Simulation summary

We ran r²SCAN on a Li-for-In substitution in c-indium oxide (charge -2, C2 symmetry, atom: the defect's Li, with 6 O as neighbours) and found that its largest wavenumber from the one-atom partial Hessian (rest of the lattice frozen) is 316 cm-1, its second-highest vibrational wavenumber from the single-atom partial Hessian (all other atoms frozen) is 309 cm-1 and its lowest principal Einstein frequency of the atom with the rest of the lattice held fixed is 239 cm-1.
When a Si–F defect pair (Si_C–F_C) in 4H-silicon carbide (4H polytype, charge +3, C1 symmetry, atom: the defect's F, with 2 Si as neighbours) is calculated with PBEsol at r2SCAN's lattice (remark: the structure may be metastable in r2SCAN), the largest wavenumber from the one-atom partial Hessian (rest of the lattice frozen) is 336 cm-1.